DFT results

At the DFT-r2SCAN level, the recoil ejection of SiF from the surface of chlorine-terminated silicon (100)-(2×1) with singly capped dimer atoms and 3.4 × 10¹⁴ cm⁻² of fluorine in place of chlorine (kick along the outward normal to the group SiF as a whole, which has 3 Si-Si bonds to the surface and whose Si lies 1.93 Å below the highest atom, 1.18 nm² cell at 0 K) (remark: this method missed its lab check on differences between elements' cohesive energies) shows a rigid separation energy of neutral SiF from the surface (no atoms relaxed) of 6.31 eV.